First-principles data

compound	system	functional	remark	theoretical change in the band gap on doping (between the host-like band edges) [eV]
Be-doped InAlP2 (P-4m2, 1.4×10²¹ cm⁻³, 12.5% of Al sites substituted)	long-range-ordered alloy, regularly spaced neutral dopants, constrained to the pristine r2SCAN cell, no SO coupling	LAK on r2SCAN geometries	the same calculation in HSE06 missed its lab check	-0.012
Mg-substituted 3C-SiC (F-43m, 1.56% of the C sublattice, dopant concentration 7.6×10²⁰ cm⁻³)	ordered neutral dopants, r2SCAN lattice parameters of the pristine host, site symmetry 3m, spin-orbit coupling neglected	TASK on r2SCAN geometries	not checked against measurements; another form is close in energy, and other methods may prefer it; other states lie between the host-like edges	0.079